DFT results

SrMnSb2 (space group P4/nmm), (100) surface, 6.5 Å film by PBEsol (remark: not the ground state) -> net spin moment 0.55 μB/atom
rhombohedral Dy2AuAl6Si4 (space group R-3m) by r²SCAN (remark: not the ground state) -> net spin moment 0.69 μB/atom
Rb2MnI6 (space group Fm-3m), (111) surface, 6.4 Å film by HISS -> net spin moment 0.33 μB/atom
hexagonal MoRu4Co (space group P-6m2) by vdW-DF2 -> net spin moment 0.22 μB/atom
tetragonal Ti3Pd2 (space group P4/mmm), (110) surface, 4.0 Å slab by r²SCAN -> net spin moment 0.53 μB/atom
tetragonal BaMnP (space group P4/nmm) by PBEsol+SOC -> net spin moment 0.52 μB/atom
FeIr3Ga2 (space group P4/mmm) by PBEsol -> net spin moment 0.66 μB/atom
Ir4Al, (100) film, about 9 Å thick ({310} on the underlying cubic axes), with Co for the outermost Ir by PBEsol -> net spin moment 0.28 μB/atom
monoclinic Tl2ReCl2Br4 (space group C2/m), (110) surface, 23.0 Å slab by r²SCAN (remark: not the ground state) -> net spin moment 0.33 μB/atom
tetragonal FeIr5In4 (space group P4/mmm) by r²SCAN-L -> net spin moment 0.41 μB/atom
FePt2Au, slab model of the (11-20) surface, thickness of about 8 Å, with substitution of the outermost Au by Li by LDA -> net spin moment 0.91 μB/atom
monoclinic Fe2Co3Pt4 (space group C2/m) by PBEsol+SOC -> net spin moment 1.35 μB/atom